Cd6S4TeSe in C2 by LAK (remark: doubtful: it includes the strain energy of another functional's geometry) => ΔE_mix vs. C2/c Cd3S2Se and C2/c Cd3S2Te 3.279 meV/atom